[PET-OMat-S (machine-learned potential)] ScPt2Ag (No. 139), lithium replacing silver, 1 in every 8 substituted: ΔE_sub = -0.77 eV
[DFT-PBEsol] Ti2Pt2Co3Cu (No. 6): calculated bandgap energy = 0.00 eV
[DFT-PBEsol] La2ScFeO6 (No. 2), neutral lithium in an interstitial position, 30-atom supercell, referenced to the pure elements (remark: not the ground state): ΔEf = 1.34 eV
[PET-OMAD-S (machine-learned potential)] Ag2GeS3 (No. 36): heat of formation = -0.24 eV/atom [measured: formation enthalpy -198 kJ/mol (298 K, EMF)]
[DFT-HSE06] Sc5Fe(100) surface (No. 12), 15.3 Å thick layer: WF = 3.06 eV
[DFT-PBEsol] Ti2Pt2GaSb (No. 122): wavenumber of the lowest-lying optical phonon at the Brillouin zone centre (negative if imaginary) = 92.69 cm^-1
[LAK] SnGe4Si(100) surface (No. 119), 8.2 Å thick hydrogen-passivated film: calculated direct gap Eg,dir = 1.271 eV
[SevenNet-l3i5 (machine-learned potential)] VCr3Pt12 (No. 229): VRH shear modulus G = 85.12 GPa, Young's modulus (Voigt–Reuss–Hill average) = 226.8 GPa, frequency of the highest optical mode at Γ in the computed cell = 216.5 cm^-1, energy relative to the composition-weighted average of VPt3 and CrPt3 in their Pm-3m forms = -3.195 meV per atom, isotropic Poisson ratio (VRH) = 0.332, longitudinal wave velocity of the polycrystalline aggregate = 4.396 km s⁻¹